According to GGA-PBEsol, W substituting for Si at the Σ9 (221)[1$\bar{1}$0] symmetric tilt grain boundary in fluorite CoSi$_{2}$ (one solute atom per 1.27 nm²) (remark: not checked against measurements; the solute relaxes over 1 Å off that site) has an impurity segregation energy at the most favourable site with respect to a substitutional lattice site in bulk CoSi$_{2}$ (negative = exothermic) of -1.06 eV.